Crystal  System  Method  Remark  Interfacial separation (outermost film cations to first electrode plane) [angstrom]  Intralayer buckling of the electrode's 1st layer [angstrom]  net Bader charge on the half of the electrode adjacent to the interface [e/nm²]  Average net Bader charge of the outermost O in the film [e]  Height of the film's outermost O atom relative to its last cation plane [angstrom]
polar Pca2_1 Hf0.5Zr0.5O2(001) slab between the (110) faces of two molybdenum electrodes shorted together  8 cation planes thick, ordered alloy, bcc Mo strained to fit the film, abrupt single-domain model, polarization counted from cubic fluorite, with 1 O removed for each outermost cation at its top interface, polarized away from the top interface, at the interface that the polarization points toward  r2SCAN+rVV10  not checked against measurements  2.55  0.35  0.32  -1.26  1.13
polar Pca2_1 Hf0.5Zr0.5O2(001) slab between the (110) faces of two tungsten electrodes shorted together  8 cation planes thick, ordered alloy, bcc W strained to fit the film, abrupt single-domain model, polarization counted from cubic fluorite, with 1/6 O removed for each outermost cation at its top interface, polarized away from the top interface, at the interface that the polarization points away from  r2SCAN+rVV10  not checked against measurements  2.78  0.23  2.14  -1.26  1.48